TiAl$_3$ (C2/m, no. 12), Sc replacing Ti (Sc$_\text{Ti}$), substitution level 1/9 by r²SCAN+SOC => density of states within about 0.4 eV of the Fermi level 0.502 states/eV per atom
Sc$_4$SbTe$_2$S$_2$ (C2/m, no. 12) by DFT-PBEsol => density of states within about 0.4 eV of the Fermi level 0.335 states/eV per atom, energy of mixing from Sc4SbTe4 and Sc4SbS4 in the C2/m structure 1.476 meV/atom
B4NP2As (Cm), Zn substituting for B (next to 3 As and 1 P), 1 in 16 by DFT-PBEsol => density of states within about 0.4 eV of the Fermi level 0.073 states/eV per atom
AlB2-type HfB2 (P6/mmm) by SCAN => density of states within about 0.4 eV of the Fermi level 0.095 states/eV per atom
Au4InSn2 (Pbam), Hg substituting for In, 1 in 4 by DFT-r2SCAN (remark: doubtful) => density of states within about 0.4 eV of the Fermi level 0.287 states/eV per atom
Ti$_3$TaAl$_8$ (Amm2, no. 38), neutral Ti vacancy (V$_\text{Ti}$) (site 1 of 3), 36-atom supercell by SCAN+rVV10 => density of states within about 0.4 eV of the Fermi level 0.413 states/eV per atom
Ge$_2$Si$_3$C$_3$ (Pm, no. 6) by vdW-DF3-opt1 => density of states within about 0.4 eV of the Fermi level 0.167 states/eV per atom
CuBi, 2D form by optB88-vdW => density of states within about 0.4 eV of the Fermi level 0.338 states/eV per atom
ZrNb$_2$VN$_4$ (Pmm2, no. 25), Sb replacing Nb (Sb$_\text{Nb}$) (site 1 of 2), x_Sb = 12.5% by DFT-PBEsol => density of states within about 0.4 eV of the Fermi level 0.356 states/eV per atom
TiNb$_3$C$_2$N$_2$ (R3m, no. 160), Se replacing C (Se$_\text{C}$) (next to 3 Nb and 3 Ti), substitution level 1/8 by DFT-r2SCAN => density of states within about 0.4 eV of the Fermi level 0.380 states/eV per atom
NbS$_2$ (Cmcm, no. 63) by HSE06+D3(BJ) (remark: doubtful: a missing or small moment may come from starting with too little spin, or none) => density of states within about 0.4 eV of the Fermi level 0.605 states/eV per atom
Y2GaSnGe (P21/m), Al substituting for Ga, 1 in 6 by DFT-HSE06 => density of states within about 0.4 eV of the Fermi level 0.411 states/eV per atom